HSE06 hybrid DFT run on ZrSiO₄ (space group I4₁/amd), pair made of O-site F and Zr-site La, charge -1, spin 1/2, about Cs symmetry, nucleus: Si with 4 O at 1.61 to 1.63 Å, 3.66 Å from the atom with the most spin, mean of 2 alike (remark: this charge is never the stable one; the isotropic part lacks core polarization) finished: principal ²⁹Si hyperfine value (smallest in size) = -0.29 MHz, principal ²⁹Si hyperfine value (middle in size) = 0.45 MHz, principal ²⁹Si hyperfine value (largest in size) = -1.70 MHz
HSE06 hybrid DFT run on 3C-SiC (space group F-43m), Ag on Si's site, 3C polytype, charge +1, spin 1, about C3v symmetry, nucleus: Si with 4 C at 1.85 to 1.88 Å, 1.85 Å from the atom with the most spin, mean of 6 alike (remark: the isotropic part lacks core polarization) finished: principal ²⁹Si hyperfine value (smallest in size) = 8.51 MHz, principal ²⁹Si hyperfine value (middle in size) = 9.36 MHz, principal ²⁹Si hyperfine value (largest in size) = 9.79 MHz
HSE06 hybrid DFT run on α-quartz SiO2 (space group P3221), C on O's site next to interstitial K, charge +1, spin 1, about C1 symmetry, nucleus: Si with 4 O at 1.61 to 1.62 Å, 4.32 Å from the atom with the most spin (remark: the isotropic part lacks core polarization) finished: principal ²⁹Si hyperfine value (smallest in size) = -3.42 MHz, principal ²⁹Si hyperfine value (middle in size) = -3.47 MHz, principal ²⁹Si hyperfine value (largest in size) = -4.80 MHz
HSE06 hybrid DFT run on sinoite (Si₂N₂O), Si-site Co, charge -1, spin 2, about C1 symmetry, nucleus: Si with 1 O at 1.63 Å and 3 N at 1.68 to 1.73 Å, 3.01 Å from the atom with the most spin (remark: the isotropic part lacks core polarization) finished: principal ²⁹Si hyperfine value (smallest in size) = 1.43 MHz, principal ²⁹Si hyperfine value (middle in size) = 2.33 MHz, principal ²⁹Si hyperfine value (largest in size) = 2.57 MHz